Formula, Case, Functional, Remark, ΔRA relative to the clean boundary [fΩ m²], Area-normalized resistance [fΩ m²], 1 − T̄ (T̄ = mean electron transmission probability) [%], Landauer conductance per unit area [×10¹⁵ S/m²]
Sn solute at the Σ5 (310)[001] STGB in bcc W, "substituting for W, 1.26 solute atoms per nm²", PBEsol + spin-orbit coupling + Landauer transport, the same calculation in r2SCAN missed its lab check on pure metals' clean boundaries; may not be converged, 0.22, 1.46, 54.0, 0.3706
manganese at the Σ3 (111) coherent twin boundary with a [1-10] tilt axis in fcc iridium, "substituting for Ir, 3.12 solute atoms per nm²", r²SCAN + Landauer transport, this method missed its lab check on pure metals' clean boundaries; what a magnetic solute adds depends strongly on the functional; may not be converged, 0.22, 0.318, 37.6, 1.181